{"compound": "Ca11La7Os2", "space_group": "Amm2", "method": "r2SCAN meta-GGA", "ρ_calc [g/cc]": 3.73, "crystal binding energy relative to isolated atoms [eV/atom]": 3.38, "density of states at the Fermi level [per eV per atom]": 0.95}
{"compound": "Sr(ClO4)2", "space_group": "Fddd", "observed": "Sr(ClO4)2 (phase not stated): density 3 g/cm³ (298 K)", "method": "r2SCAN+rVV10", "ρ_calc [g/cc]": 3.51, "decomposition energy ΔE_d (compound minus competing phases) [meV per atom]": 68, "crystal binding energy relative to isolated atoms [eV/atom]": 3.27}
{"compound": "CuCo3O6", "space_group": "R3", "method": "GGA-PBE", "ρ_calc [g/cc]": 6.23, "decomposition energy ΔE_d (compound minus competing phases) [meV per atom]": 55, "crystal binding energy relative to isolated atoms [eV/atom]": 4.63, "density of states at the Fermi level [per eV per atom]": 0.14}
{"compound": "LaCd3P3", "space_group": "P63/mmc", "method": "r2SCAN meta-GGA", "ρ_calc [g/cc]": 5.53, "decomposition energy ΔE_d (compound minus competing phases) [meV per atom]": -49, "crystal binding energy relative to isolated atoms [eV/atom]": 3.15}
{"compound": "trigonal PtBi2", "space_group": "P31m", "observed": "PtBi2 (pyrite, Pa-3): density 13.526 g/cm³ (298 K)", "method": "r2SCAN meta-GGA", "ρ_calc [g/cc]": 12.65, "decomposition energy ΔE_d (compound minus competing phases) [meV per atom]": 53, "crystal binding energy relative to isolated atoms [eV/atom]": 3.64, "density of states at the Fermi level [per eV per atom]": 0.31}
{"compound": "DyPtGe", "space_group": "Pnma", "method": "GGA-PBE", "ρ_calc [g/cc]": 12.14, "decomposition energy ΔE_d (compound minus competing phases) [meV per atom]": 6, "density of states at the Fermi level [per eV per atom]": 0.44}
{"compound": "Na3BiCo2W2O12", "space_group": "P1", "method": "r2SCAN+U", "ρ_calc [g/cc]": 6.86, "decomposition energy ΔE_d (compound minus competing phases) [meV per atom]": 87}
{"compound": "K2TiSe3", "space_group": "Cmc21", "method": "GGA-PBE", "ρ_calc [g/cc]": 3.23, "crystal binding energy relative to isolated atoms [eV/atom]": 3.73}
{"compound": "Tl7Cu2F11", "space_group": "Amm2", "method": "r2SCAN meta-GGA", "ρ_calc [g/cc]": 7.83, "crystal binding energy relative to isolated atoms [eV/atom]": 3.46}
{"compound": "Be2PH", "space_group": "R-3m", "method": "r2SCAN meta-GGA", "ρ_calc [g/cc]": 1.72, "decomposition energy ΔE_d (compound minus competing phases) [meV per atom]": 112, "crystal binding energy relative to isolated atoms [eV/atom]": 3.46}
{"compound": "BiCdO2F", "space_group": "P21/m", "method": "r2SCAN meta-GGA", "ρ_calc [g/cc]": 7.58, "decomposition energy ΔE_d (compound minus competing phases) [meV per atom]": 21, "crystal binding energy relative to isolated atoms [eV/atom]": 3.63}
{"compound": "Ta6Nb4W2Au3", "space_group": "Cmmm", "method": "r2SCAN meta-GGA", "ρ_calc [g/cc]": 15.15, "decomposition energy ΔE_d (compound minus competing phases) [meV per atom]": 113, "crystal binding energy relative to isolated atoms [eV/atom]": 6.66, "density of states at the Fermi level [per eV per atom]": 1.05}
{"compound": "mcconnellite (CuCrO2)", "method": "GGA-PBE", "ρ_calc [g/cc]": 5.55, "decomposition energy ΔE_d (compound minus competing phases) [meV per atom]": 3, "crystal binding energy relative to isolated atoms [eV/atom]": 4.90}
{"compound": "CaGa2Al2", "space_group": "I4/mmm", "method": "GGA-PBE", "ρ_calc [g/cc]": 3.84, "decomposition energy ΔE_d (compound minus competing phases) [meV per atom]": -27, "crystal binding energy relative to isolated atoms [eV/atom]": 3.14, "density of states at the Fermi level [per eV per atom]": 0.35}
{"compound": "FeNiP2", "space_group": "Pmc21", "method": "r2SCAN meta-GGA", "ρ_calc [g/cc]": 6.37, "decomposition energy ΔE_d (compound minus competing phases) [meV per atom]": 64, "crystal binding energy relative to isolated atoms [eV/atom]": 4.43, "density of states at the Fermi level [per eV per atom]": 0.36}
{"compound": "Yb2InTaO6", "space_group": "R3", "method": "r2SCAN+U", "ρ_calc [g/cc]": 9.47, "decomposition energy ΔE_d (compound minus competing phases) [meV per atom]": 128}
{"compound": "ordered Ba0.5Sr0.5ThO3", "space_group": "R3", "method": "r2SCAN meta-GGA", "ρ_calc [g/cc]": 7.27, "decomposition energy ΔE_d (compound minus competing phases) [meV per atom]": 58, "crystal binding energy relative to isolated atoms [eV/atom]": 6.89}
{"compound": "Cs2Sn2S3", "space_group": "I-4", "method": "r2SCAN meta-GGA", "ρ_calc [g/cc]": 3.62, "crystal binding energy relative to isolated atoms [eV/atom]": 3.30}
{"compound": "K3Sb", "space_group": "P63/m", "observed": "K3Sb (Na3As type, P63/mmc): density 2.35 g/cm³", "method": "GGA-PBE", "ρ_calc [g/cc]": 1.88, "crystal binding energy relative to isolated atoms [eV/atom]": 1.71, "density of states at the Fermi level [per eV per atom]": 0.08}
{"compound": "Y2MnIrO6", "space_group": "P21/c", "method": "r2SCAN meta-GGA", "ρ_calc [g/cc]": 7.62, "decomposition energy ΔE_d (compound minus competing phases) [meV per atom]": 92, "crystal binding energy relative to isolated atoms [eV/atom]": 6.21}
{"compound": "PbBi2S4", "space_group": "Pnma", "observed": "density 7.04 g/cm³ (galenobismutite)", "method": "r2SCAN+rVV10", "ρ_calc [g/cc]": 7.15, "decomposition energy ΔE_d (compound minus competing phases) [meV per atom]": -3, "crystal binding energy relative to isolated atoms [eV/atom]": 3.45}
{"compound": "Tm6AuSiN2", "space_group": "Fm-3m", "method": "r2SCAN meta-GGA", "ρ_calc [g/cc]": 10.72, "decomposition energy ΔE_d (compound minus competing phases) [meV per atom]": 73, "density of states at the Fermi level [per eV per atom]": 0.29}
{"compound": "Gd2MgPb2", "space_group": "P4/mbm", "method": "r2SCAN meta-GGA", "ρ_calc [g/cc]": 8.88, "crystal binding energy relative to isolated atoms [eV/atom]": 3.63, "density of states at the Fermi level [per eV per atom]": 0.27}
{"compound": "HfNBr", "space_group": "Pmmn", "method": "GGA-PBE", "ρ_calc [g/cc]": 6.21, "decomposition energy ΔE_d (compound minus competing phases) [meV per atom]": -143, "crystal binding energy relative to isolated atoms [eV/atom]": 6.01}
{"compound": "Ni3ZnN", "space_group": "Pm-3m", "method": "GGA-PBE", "ρ_calc [g/cc]": 7.95, "decomposition energy ΔE_d (compound minus competing phases) [meV per atom]": -33, "crystal binding energy relative to isolated atoms [eV/atom]": 4.27, "density of states at the Fermi level [per eV per atom]": 0.58}
{"compound": "AgRhP2S6", "space_group": "P-31c", "method": "r2SCAN+rVV10", "ρ_calc [g/cc]": 3.86, "decomposition energy ΔE_d (compound minus competing phases) [meV per atom]": 37, "crystal binding energy relative to isolated atoms [eV/atom]": 3.81}
{"compound": "Ta2Ni2In", "space_group": "P4/mbm", "method": "r2SCAN meta-GGA", "ρ_calc [g/cc]": 12.89, "decomposition energy ΔE_d (compound minus competing phases) [meV per atom]": 97, "crystal binding energy relative to isolated atoms [eV/atom]": 5.68, "density of states at the Fermi level [per eV per atom]": 0.53}
{"compound": "TlAlSi2S6", "space_group": "I4/mcm", "method": "r2SCAN+rVV10", "ρ_calc [g/cc]": 3.09, "decomposition energy ΔE_d (compound minus competing phases) [meV per atom]": -2, "crystal binding energy relative to isolated atoms [eV/atom]": 4.29}
{"compound": "Sr12Ni2Sn3", "space_group": "I4/mmm", "method": "r2SCAN meta-GGA", "ρ_calc [g/cc]": 4.00, "crystal binding energy relative to isolated atoms [eV/atom]": 2.70, "density of states at the Fermi level [per eV per atom]": 0.39}
{"compound": "ScMg3", "space_group": "Pm-3m", "method": "GGA-PBEsol", "ρ_calc [g/cc]": 2.18, "density of states at the Fermi level [per eV per atom]": 0.93}
{"compound": "Eu4BrCl6F", "space_group": "Pmn21", "method": "r2SCAN+rVV10", "ρ_calc [g/cc]": 5.41, "decomposition energy ΔE_d (compound minus competing phases) [meV per atom]": 34, "crystal binding energy relative to isolated atoms [eV/atom]": 4.59}
{"compound": "FeF3", "space_group": "Pm-3m", "observed": "FeF3 (D0_12, R-3c): density 3.52 g/cm³; FeF3 (R-3c): cohesive energy 4.25 eV per atom (heats of formation)", "method": "r2SCAN meta-GGA", "ρ_calc [g/cc]": 3.30, "decomposition energy ΔE_d (compound minus competing phases) [meV per atom]": 7, "crystal binding energy relative to isolated atoms [eV/atom]": 4.44}